DFT results

Crystal; System; Theory; Remark; Result
(NH₂ + H)/AlN(101̄0) (1 NH₂ per top Al site, 1 H per top N site); etch step *Al + *NH2 + HF(g) + HF(g) → *Al-F + HF(g) + NH3(g) (HF turning NH2 into NH3, with a second HF as the proton's relay), simulation cell of 0.93 nm²; r2SCAN+rVV10; "the saddle covers only a later part of the step; so low a frequency is only rough"; lower limit of the transition-state imaginary vibrational frequency 107 cm-1
an isolated pair of neutral F and Zn atoms; lowest electronic state found, relative to the separate atoms; scalar-relativistic PBE0; not checked against measurements; "pair interaction energy at an interatomic distance of 1 Å 35.27 eV; pair interaction energy at an interatomic distance of 1.1 Å 19.00 eV; pair interaction energy at an interatomic distance of 1.2 Å 9.215 eV; pair interaction energy at an interatomic distance of 1.3 Å 3.463 eV; pair interaction energy at an interatomic distance of 1.4 Å 0.175 eV; pair interaction energy at an interatomic distance of 1.5 Å -1.624 eV"
H-passivated Ge(100)-2×1 with each dimer atom bonded to one H; reaction Ge-H* + Ge2H6 → Ge-GeH3* + GeH4, 1.28 nm² surface unit cell, gas-phase pressure of 10 Pa; transition-state theory on ωB97M-V//r2SCAN+rVV10; "r2SCAN+rVV10 missed its lab check on sticking probabilities; a lower path may exist; with estimated vibrations"; "log10 of the net turnover frequency in s⁻¹ at 150 °C, neglecting competing reactions -26.4; log10 of the net turnover frequency in s⁻¹ at 250 °C, neglecting competing reactions -21.3; log10 of the net turnover frequency in s⁻¹ at 350 °C, neglecting competing reactions -17.8; log10 of the net turnover frequency in s⁻¹ at 450 °C, neglecting competing reactions -15.2"
amorphous InGaZnO4 of low density (5.24 g/cm³); "In atom (bonded to 5 O; to 6 O without the defect; 2.97 Å from the defect) at interstitial H (charge +1; as a hydroxyl; nearest metals In at 2.8 Å, Zn at 2.9 Å, In at 3.0 Å, Zn at 3.0 Å and In at 3.1 Å)"; DFT-r2SCAN; "such values missed their lab check, which had only other elements; a learned potential made the glass; includes a lasting rearrangement of the glass"; "¹¹⁵In quadrupolar coupling constant C_Q 273 MHz; asymmetry parameter of the nuclear quadrupole interaction 0.48"